{"formula": "F6MnV", "sg": "No. 148", "xc": "PET-OMat-S (machine-learned potential)", "remark": "not the ground state", "volume per atom [A^3/atom]": 14.9}
{"formula": "Ag2HfZr3", "sg": "No. 99", "xc": "r2SCAN", "lowest ω_opt(Γ) (< 0 if imaginary) [1/cm]": 68.55}
{"formula": "CuPt-ordered AlAs2Ga", "sg": "No. 160", "xc": "GW (G0W0@PBE)", "calculated lowest direct bandgap [eV]": 1.225}
{"formula": "BaO3PdRa", "sg": "No. 15", "xc": "HSE06", "calculated band gap [eV]": 1.57}
{"formula": "C4NbSiV2", "sg": "No. 156", "xc": "r²SCAN+D3(BJ)", "DOS within ~0.2 eV of EF [states/eV per atom]": 0.575}
{"formula": "pyrite-type GeN2", "sg": "No. 205", "case": "(001) biaxial strain, ε = +1.5%", "xc": "r²SCAN+D3(BJ)", "total energy per atom referenced to zero strain [meV atom⁻¹]": 7.210, "mean in-plane normal stress in the tension-positive convention [GPa]": 8.765}
{"formula": "AsLa4PSb2", "sg": "No. 10", "xc": "r²SCAN+D3(BJ)-ATM+SOC", "volume per atom [A^3/atom]": 31.5}
{"formula": "Ge3Mg2O8", "sg": "No. 12", "xc": "r2SCAN", "static εr": 9.3}
{"formula": "Li2HgSnSeTe3", "sg": "Cm", "case": "+0.8% uniaxial strain along [010]", "xc": "PBEsol", "calculated lowest direct bandgap [eV]": 0.427}
{"formula": "Al2BNP2", "sg": "Cm", "case": "on the lattice of Ga2BNP2", "xc": "HSE06", "calculated band gap [eV]": 1.09}
{"formula": "CuZn2As2O8", "sg": "P-1", "xc": "HSE06", "calculated band gap [eV]": 3.83}
{"formula": "Ag3VS3Se", "sg": "R3m", "xc": "MACE-MPA-0 (machine-learned potential)", "B0 [GPa]": 15}